Ag1 Cu1 Fe2 Pd6 in Cm | PET-OMat-S (machine-learned potential) (remark: doubtful: the cell and its end members may not have kept one structure) | energy of mixing from FePd3Cu and FePd3Ag in the C2/m structure 14.22 meV/atom